DFT results

Formula & Symmetry & System & Functional & Result \\
\hline
BiCuO₂ & #12 & (010) surface, terminated by BiCuO₂ over BiCuO₂, from the bulk band edges & HSE & E_vac − E_VBM 5.36 eV \\
AgCuSiTe₄Zn & #82 & v_Te defect & r2SCAN+rVV10 with HSE06 band edges & E(0/2-) - E_VBM 0.72 eV; E_CBM - E(0/2-) 0.26 eV \\
wurtzite GaN & P63mc & P on N's site next to Sn on Ga's site & r²SCAN & E_bind for (P_N-Sn_Ga)⁺ formed from P_N⁰ + Sn_Ga⁺ (positive means attraction) -0.14 eV \\
CrTe₂Tl & #164 & (10-11) surface, terminated by a half layer of Tl over Te & r2SCAN+rVV10 & surface energy γ 0.55 J/m2 \\